DFT results

When the fourth transition state in the aqueous cleavage of the Si-N bond of Si(NHSiH3)2(OH)-NHSiH3 (a cluster model of silicon nitride) by water (helped by H3PO4) (3 further explicit waters, etchant at 1 mol/L, associative path; at this point: 2 H transfers) is calculated with ωB97M-V/SMD//B3LYP-D4, the Wiberg bond order between the central Si and the leaving N is 0.42, the IAO-derived charge of the silicon center is 1.73 e and the net atomic charge of the leaving N from IAO population analysis is -0.92 e.